Computed values

Crystal  System  Theory  Remark  in-plane stress σ along the 5.43 Å cell vector (bulk reference at the same strain, + tensile, − compressive) [GPa]  Normal stress in the film plane at 90° to the 5.43 Å cell edge for bulk material under identical strain (compression negative) [GPa]  Magnitude of the in-plane shear stress along the 5.43 Å cell edge in the bulk crystal at the same strain [GPa]
free-standing (011) slab of polar orthorhombic (Pca21) ZrO2 with 8 cation layers  polar axis c, at +3% biaxial strain, with 1 × (OH⁻ added on the positive face and H⁺ added on the negative face) per 40 Å² cell  r²SCAN+rVV10  not checked against measurements  9.44  8.46  0.01